Computed values

When interstitial fluorine just below the molybdenum (110) surface (1.8 × 10¹⁴ F atoms/cm², most stable position in the 2.15–4.3 Å depth range) is calculated with r2SCAN+rVV10 on rescaled rev-vdW-DF2 geometries (remark: the same calculation in rev-vdW-DF2 missed its lab check on pure metals), the absorption energy (F taken from gaseous HF minus ½ H2, negative if exothermic) is 3.88 eV and the energy relative to F on the surface is 5.43 eV. We ran r2SCAN+rVV10 on rescaled rev-vdW-DF2 geometries on subsurface interstitial O under the stepped Ru(10-15) surface (1.0 O atoms/nm², most stable site up to 2.15 Å deep) (remark: the same calculation in rev-vdW-DF2 missed its lab check on pure metals) and found that its absorption energy (O taken from gaseous H2O minus H2, negative if exothermic) is 2.02 eV and its energy relative to O on the surface is 2.92 eV.